DFT results

| compound | system | theory | remark | result |
|---|---|---|---|---|
| amorphous multicomponent oxide with In, Ga and Zn cations in a mole ratio of 3:2:1 | O atom (neighbours Ga at 1.88 Å (which has 4 O), Zn at 2.07 Å (4 O), In at 2.10 Å (4 O), Zn at 2.49 Å (5 O); 2.48 Å from the defect) at an O vacancy (charge +2; the missing O was bonded to 1 In, 1 Ga and 2 Zn; nearest metals In at 2.2 Å, Zn at 2.3 Å, Ga at 2.5 Å, Zn at 2.6 Å and In at 3.6 Å), 1 eV broadening applied, energy calibrant: measured ZnO peak | r2SCAN with a full core hole | not checked against measurements; a learned potential made the glass; includes a lasting rearrangement of the glass | σ_peak (O K-edge absorption, 1st of 2 peaks) 1.37 Mb; O K-edge absorption cross section at the 2nd of 2 peaks 0.74 Mb |
| amorphous In-Ga-O with In:Ga = 3:1 | O atom (neighbours In at 2.14 Å (which has 5 O), In at 2.17 Å (6 O), In at 2.26 Å (6 O), In at 2.40 Å (6 O)), quenched structure 4, no defects, broadening of 1 eV, energy axis shifted so the ZnO peak matches experiment | LAK with a full core hole on r2SCAN geometries | not checked against measurements; a learned potential made the glass | σ_peak (O K-edge absorption, 1st of 2 peaks) 1.01 Mb; O K-edge absorption cross section at the 2nd of 2 peaks 0.92 Mb |
| InGaZnO4 in the amorphous state | O atom (neighbours In at 2.05 Å (which has 5 O), In at 2.10 Å (5 O), In at 2.15 Å (5 O)), quenched structure 4, no defects, broadening of 1 eV, energy axis shifted so the ZnO peak matches experiment | r2SCAN with a full core hole | not checked against measurements; a learned potential made the glass | σ_peak (O K-edge absorption, 1st of 5 peaks) 1.09 Mb; O K-edge absorption cross section at the 2nd of 5 peaks 0.74 Mb; σ_peak (O K-edge XAS, peak 3 of 5) 0.64 Mb; maximum cross-section of the 4th of 5 peaks in the O K-edge absorption spectrum 0.56 Mb; maximum cross-section of the 5th of 5 peaks in the O K-edge absorption spectrum 0.45 Mb |
| amorphous Ga-Zn-O with Ga:Zn = 1:2 | O atom (neighbours Ga at 1.85 Å (which has 4 O), Ga at 1.90 Å (4 O), Zn at 1.94 Å (4 O); 2.88 Å from the defect) at an O vacancy (charge +2; the missing O was bonded to 1 Ga and 3 Zn; nearest metals Zn at 2.1 Å, Ga at 2.3 Å, Zn at 2.5 Å, Zn at 2.7 Å and Zn at 2.9 Å), 1 eV broadening applied, energy calibrant: measured ZnO peak | LAK with a full core hole on r2SCAN geometries | not checked against measurements; a learned potential made the glass; includes a lasting rearrangement of the glass | σ_peak (O K-edge absorption, 1st of 2 peaks) 1.52 Mb; O K-edge absorption cross section at the 2nd of 2 peaks 0.69 Mb |
| amorphous In-Ga-O with In:Ga = 1:5 | mean spectrum of 8 random O atoms, quenched structure 1, no defects, broadening of 1 eV, energy axis shifted so the ZnO peak matches experiment | r2SCAN with half a core hole | not checked against measurements; a learned potential made the glass | σ_peak (O K-edge absorption, 1st of 2 peaks) 1.05 Mb; O K-edge absorption cross section at the 2nd of 2 peaks 0.90 Mb |
| amorphous Ga-Zn-O with Ga:Zn = 1:1 | O atom (neighbours Ga at 1.82 Å (which has 4 O), Ga at 1.94 Å (3 O), Ga at 1.96 Å (5 O); 2.8 Å from the defect) at an O vacancy (charge 0; the missing O was bonded to 3 Ga; nearest metals Ga at 1.5 Å, Ga at 1.7 Å, Ga at 2.7 Å, Zn at 3.1 Å and Zn at 3.2 Å), 1 eV broadening applied, energy calibrant: measured ZnO peak | r2SCAN with a full core hole | not checked against measurements; a learned potential made the glass | σ_peak (O K-edge absorption, 1st of 3 peaks) 1.16 Mb; O K-edge absorption cross section at the 2nd of 3 peaks 0.58 Mb; σ_peak (O K-edge XAS, peak 3 of 3) 0.44 Mb |
| amorphous In-Ga-O with In:Ga = 1:2 | O atom (neighbours Ga at 1.87 Å (which has 5 O), Ga at 1.88 Å (4 O), In at 2.14 Å (6 O)), quenched structure 2, no defects, broadening of 1 eV, energy axis shifted so the ZnO peak matches experiment | r2SCAN with half a core hole | not checked against measurements; a learned potential made the glass | σ_peak (O K-edge absorption, 1st of 3 peaks) 0.98 Mb; O K-edge absorption cross section at the 2nd of 3 peaks 1.31 Mb; σ_peak (O K-edge XAS, peak 3 of 3) 0.66 Mb |
| amorphous Ga-Zn-O with Ga:Zn = 1:5 | O atom (neighbours Ga at 1.85 Å (which has 4 O), Zn at 1.91 Å (4 O), Zn at 1.98 Å (3 O); 2.44 Å from the defect) at an O vacancy (charge 0; the missing O was bonded to 1 Ga and 3 Zn; nearest metals Zn at 1.3 Å, Zn at 1.6 Å, Zn at 1.8 Å, Ga at 2.3 Å and Zn at 3.3 Å), 1 eV broadening applied, energy calibrant: measured ZnO peak | LAK with a full core hole on r2SCAN geometries | not checked against measurements; a learned potential made the glass | σ_peak (O K-edge absorption, 1st of 3 peaks) 1.12 Mb; O K-edge absorption cross section at the 2nd of 3 peaks 0.44 Mb; σ_peak (O K-edge XAS, peak 3 of 3) 0.41 Mb |